Computed values

YbAu4 (space group C2/m), Li substituting for Au, 1 in 24 by hybrid DFT (HSE06) → DOS near EF (about ±0.4 eV) 0.360 states/eV per atom
trigonal Pd7Pt4Rh (space group P-3m1, #164), Au_Pt defect (site 2 of 2), 8.33% Au by r2SCAN+SOC → DOS near EF (about ±0.4 eV) 1.521 states/eV per atom
orthorhombic MoSi4Ti3 (space group Cmc2_1, #36) by WC → DOS near EF (about ±0.4 eV) 0.596 states/eV per atom
trigonal NiSiV (space group P3m1, #156), Ge_Si defect (next to 4 Ni), 1 in 12 by DFT (r2SCAN) → DOS near EF (about ±0.4 eV) 0.576 states/eV per atom, spin polarization around the Fermi energy 4.41 %, total spin moment per cell 7.72 μB, highest spin moment of any atom 1.076 μB
orthorhombic Co3Ir3TaW (space group Amm2, #38) by DFT (PBEsol) → DOS near EF (about ±0.4 eV) 0.717 states/eV per atom, highest spin moment of any atom 0.000 μB
Sc5Si2Bi (space group Fmmm), Zn substituting for Si, 1 in 8 by hybrid DFT (HSE06) → DOS near EF (about ±0.4 eV) 0.774 states/eV per atom
triclinic NbS4Te2W2 (space group P1, #1), neutral W_Te defect (site 1 of 2), 36-atom cell by DFT (r2SCAN) → DOS near EF (about ±0.4 eV) 0.266 states/eV per atom
tetragonal AgCuHf2 (space group P4mm, #99) by HSE03 → DOS near EF (about ±0.4 eV) 0.449 states/eV per atom
tetragonal AuMnZn6 (space group P4/mmm, #123) by WC → DOS near EF (about ±0.4 eV) 0.344 states/eV per atom, spin polarization around the Fermi energy -20.63 %, highest spin moment of any atom 2.931 μB
orthorhombic B4MnNbTa (space group Imm2, #44), Ti_Ta defect, 1 in 5 by HISS → DOS near EF (about ±0.4 eV) 0.169 states/eV per atom, spin polarization around the Fermi energy 4.63 %, total spin moment per cell 14.12 μB, highest spin moment of any atom 3.360 μB
triclinic Al2I2La3 (space group P-1, #2) by vdW-DF3-opt2 → DOS near EF (about ±0.4 eV) 0.650 states/eV per atom
tetragonal CHf5N4 (space group I4/mmm, #139), neutral V_Hf defect (next to 4 C and 2 N), 50-atom cell by hybrid DFT (HSE06) → DOS near EF (about ±0.4 eV) 0.201 states/eV per atom
tetragonal MoSn2 (space group I4/mcm, #140), Al_Sn defect, 1 in 16 by DFT (PBEsol) → DOS near EF (about ±0.4 eV) 0.522 states/eV per atom
monoclinic AgBa2LiPd2Zn2 (space group Pm, #6) by r2SCAN+D3(BJ)-ATM → DOS near EF (about ±0.4 eV) 0.444 states/eV per atom, excess enthalpy over a mechanical mixture of R3m BaPdAgZn and R3m BaPdLiZn -6.158 meV atom⁻¹
cubic CaPd7 (space group Fm-3m, #225), Co_Pd defect (next to 12 Pd), 1 in 28 by DFT (r2SCAN) → DOS near EF (about ±0.4 eV) 0.963 states/eV per atom, highest spin moment of any atom 2.388 μB
tetragonal Au3PtZr2 (space group P4mm, #99), Hf_Zr defect (next to 6 Au and 4 Pt), 1 in 8 by optB88-vdW → DOS near EF (about ±0.4 eV) 0.425 states/eV per atom